{"formula": "wurtzite Al0.75Sc0.25N with B on 8.33% of the cation sites", "case": "stress-free, one quasi-random Al32Sc12B4N48 cell, single domain", "xc": "HSE06", "remark": "not checked against measurements", "elastic constant C11 [GPa]": 305, "elastic constant C12 [GPa]": 139, "elastic constant C13 [GPa]": 123, "elastic constant C33 [GPa]": 244, "elastic constant C44 [GPa]": 103}
{"formula": "isolated Lu⁰–Tl⁰ atom pair", "case": "most stable electronic state found, E = 0 for the dissociated atoms", "xc": "scalar-relativistic r²SCAN", "remark": "not checked against measurements; lacks spin-orbit coupling, which matters here", "interaction energy (2 Å apart) [eV]": 4.781, "interaction energy (2.2 Å apart) [eV]": 1.255, "interaction energy (2.4 Å apart) [eV]": -0.473, "interaction energy (2.6 Å apart) [eV]": -1.247}
{"formula": "Hf0.5Zr0.5O2 (polar orthorhombic Pca2₁) doped with Mg on 3.12% of the cation sublattice and charge-balanced by vacancies on 1.56% of O sites", "case": "on a (001) polar-phase template at -3% epitaxial strain, in its own energetically favored orientation, one Zr16Hf15MgO63 quasirandom configuration", "xc": "HSE06 on r²SCAN+rVV10 geometries", "remark": "not checked against measurements", "highest filled level relative to the polar Pca21 film's (aligned at the anions) [eV]": -0.10, "lowest empty level relative to the polar Pca21 film's (aligned at the anions) [eV]": -0.12}
{"formula": "gas-phase ion-pair formation e⁻ + Mg(OEt)2 → Mg(OEt)⁻ + OEt⁺ (rearranged) + e⁻", "xc": "B2GP-PLYP-D3(BJ)//ωB97X-D3(BJ)", "remark": "not checked against measurements", "thermochemical threshold energy at 0 K [eV]": 9.18}
{"formula": "C2H5* + O* → C2H4* + OH* on Mo(111)", "xc": "rev-vdW-DF2", "C-H distance in the transition state (breaking bond) [Å]": 1.48, "H-O distance in the transition state (forming bond) [Å]": 1.24, "magnitude of the transition state's imaginary frequency (rigid slab) [cm-1]": 1365, "net Bader charge on the adsorbate in the transition state [e]": -1.40, "zero-point correction to the forward barrier [eV]": -0.13}
{"formula": "hydroxylated α-cristobalite SiO2(101) (4.9 OH/nm², single silanols)", "case": "etch step (*O)3Ge(OH) + HF(g) → (*O)3GeF + H2O(g) (HF replacing OH; Ge in place of the reacting Si atom), 1.63 nm² supercell", "xc": "HSE06-D3(BJ)//r²SCAN+rVV10", "lowest unoccupied level of the slab (after the step, with any gaseous product gone, relative to vacuum) [eV]": -1.67}
{"formula": "a free-standing (010) film of 6 cation layers cut from monoclinic (P21/c) ZrO2", "case": "with 2 HF taken up on each face per 27 Å² cell", "xc": "r²SCAN+rVV10", "remark": "not checked against measurements", "mean bond length of F bound to 1 cation (at the surface) [Å]": 1.99, "mean Bader charge of F bound to 1 cation (at the surface) [e]": -0.75, "mean bond length of F bound to 2 cations (at the surface) [Å]": 2.13, "mean Bader charge of F bound to 2 cations (at the surface) [e]": -0.76, "mean bond length of O bound to 3 cations (at the surface) [Å]": 2.11, "mean Bader charge of O bound to 3 cations (at the surface) [e]": -1.31}
{"formula": "three-step thermal ALD of WSi2 with W(CO)6, SiHCl3 and H2 pulses, in that order, on Si-terminated tetragonal WSi2(112)", "case": "doses: 10 Pa for 2 s then 100 Pa for 10 s then 100 Pa for 10 s, with 5 s purges", "xc": "a mean-field microkinetic model on rev-vdW-DF2 (worse than guessing on published processes)", "remark": "this model missed its lab check; growth from the precursor alone may be false; the model has no sink for the precursor's carbon, so any that stays limits growth; no growth of WSi2, with solid WC favoured; that may be false, as this functional puts deposition too far uphill; not yet steady", "net Si growth per cycle (200 °C) [atoms/nm²]": 0.00, "net W growth per cycle (200 °C) [atoms/nm²]": 0.021}
{"formula": "the gas-phase dissociation Zr(OMe)2⁻ → Zr(OMe) + OCH3⁻", "xc": "ωB97M-V//ωB97X-D3(BJ)", "remark": "not checked against measurements", "dissociation energy at 0 K [eV]": 4.02}
{"formula": "TaN", "sg": "#187", "case": "free-standing 1.88 nm thick (0001) film, 13 atomic planes thick, tantalum outermost on each side", "xc": "r²SCAN", "remark": "magnetic here, unlike the bulk, perhaps spuriously", "relaxed interlayer spacing (layers 1 and 2 from the top) [Å]": 1.469, "relaxed interlayer spacing (layers 2 and 3 from the top) [Å]": 1.416, "relaxed interlayer spacing (layers 3 and 4 from the top) [Å]": 1.451}
{"formula": "non-crystalline In-Zn oxide of metal composition In:Zn = 1:1", "case": "Zn atom (neighbours O at 1.95, 1.98 and 2.12 Å; H at 1.63 Å; nearest metal In at 2.95 Å; 1.63 Å from the defect) at an O vacancy holding one H (charge +1; as H on metal; the missing O was bonded to 1 In and 3 Zn; nearest metals Zn at 1.9 Å, Zn at 2.0 Å, Zn at 2.1 Å, Zn at 2.7 Å and In at 3.0 Å)", "xc": "HSE06 ΔSCF on r²SCAN geometries", "remark": "not checked against measurements; a learned potential made the glass; includes a lasting rearrangement of the glass; without the cell's charged background, about 0.2 eV higher per unit of positive charge", "core-level Zn 2p binding-energy shift (relative to its element's mean in the defect-free film) [eV]": 0.25}
{"formula": "fragmentation of an isolated BH(OH)2 molecule into BH(OH)⁻ and OH upon electron attachment", "xc": "r²SCAN-D4//ωB97X-D3(BJ)", "remark": "not checked against measurements", "thermochemical threshold energy at 0 K [eV]": 6.24}
{"formula": "the gas-phase reaction SiBr2I2 → SiBr2 + I2", "xc": "r²SCAN+rVV10//PBE0-D3(BJ)", "remark": "not checked against measurements", "reaction enthalpy at 298 K [kJ/mol]": 289.6}
{"formula": "silylation channel of the gas-phase InCl3 + Si2H6 reaction leading to In(SiH3)Cl2 + SiH3Cl", "xc": "ωB97X-D3(BJ)", "In-Si distance (new bond in the first product) [Å]": 2.52, "In-Si Mayer bond order (new bond in the first product)": 0.94, "Hirshfeld charge on the In in the first product [e]": 0.52, "Si-Cl distance (new bond in the second product) [Å]": 2.05, "Si-Cl Mayer bond order (new bond in the second product)": 1.13, "Hirshfeld charge on the Si in the second product [e]": 0.34}
{"formula": "bare NiAl(110)", "case": "Si atom (in Cl5Si2; bonded to 2 Cl and Si, and to Ni of the surface) of reacted Si2Cl6 (split into Cl5Si2 (on Ni) and Cl (on Al and Ni)), coverage 1.08 per nm²", "xc": "r²SCAN+rVV10", "remark": "other products may be lower", "shortest bond length Si-Cl [Å]": 2.11, "longest bond length Si-Cl [Å]": 2.18, "bond length Si-Si [Å]": 2.36, "bond length Si-Ni (to the surface) [Å]": 2.18, "height above the adsorbate-free surface's top heavy atom [Å]": 2.1}
{"formula": "amorphous InGaZnO4 (cooled at 3 K/ps)", "case": "H atom (of a hydroxyl; nearest O at 0.974 and 2.02 Å; its O has Ga at 1.88 Å (which has 4 O), Zn at 2.09 Å (4 O), Zn at 2.39 Å (4 O)) at interstitial H (charge +1; as a hydroxyl; nearest metals Zn at 2.6 Å, Ga at 2.6 Å, Zn at 2.7 Å, In at 2.8 Å and In at 3.2 Å)", "xc": "HSE06 on r²SCAN geometries", "remark": "such values missed their lab check, which had only other elements; a learned potential made the glass; includes a lasting rearrangement of the glass", "quadrupole coupling C_Q of ²H [MHz]": 0.271, "field-gradient asymmetry η": 0.02}